Simulation summary

r2SCAN+D3(BJ) gives Nb substituting for Ga in chalcopyrite AgGaSe2 (space group I-42d) (1 in 8) a net spin moment of the cell of 1.972 μB and a largest spin moment on one atom of 1.294 μB.
rMS-RPBEl predicts that niobium on the gallium site in β-GaSe (space group P6₃/mmc, No. 194) (1/16 substitution) has a net spin moment of the cell of 2 μB and a largest spin moment on one atom of 1.329 μB.
PBEsol gives iron on the zinc site (next to 3 Se and 1 Te) in ordered ZnSe₀.₈Te₀.₂ (space group Cm, No. 8) (1/15 substitution) a net spin moment of the cell of 4 μB and a largest spin moment on one atom of 3.163 μB.
LDA predicts that manganese on the gallium site (next to 4 N) in Ga₃N₂As (space group P6₃mc, No. 186) (1/24 substitution) (remark: doubtful: the moment doesn't fit the electron count, so bands are partly filled on this k-mesh) has a net spin moment of the cell of 4.425 μB and a largest spin moment on one atom of 4.046 μB.
SOGGA predicts that nitrogen on the oxygen site (site 1 of 2) in ScGe₂TaO₈ (space group I4̄m2, No. 119) (1/32 substitution) has a net spin moment of the cell of 0.999 μB and a largest spin moment on one atom of 0.526 μB.
r²SCAN gives neutral interstitial radium in RaMnTeO₆ (space group P312, No. 149) (27-atom supercell) a net spin moment of the cell of 7.06 μB and a largest spin moment on one atom of 2.320 μB.
WC predicts that neutral interstitial nitrogen in Ca₃InN₃ (space group Cmcm, No. 63) (28-atom supercell) has a net spin moment of the cell of 0.999 μB.
r2SCAN+D3(BJ) gives a neutral Cu interstitial in Bi3SbS3Te3 (space group Cm) (30-atom cell) (remark: doubtful) a net spin moment of the cell of 0.333 μB and a largest spin moment on one atom of 0.048 μB.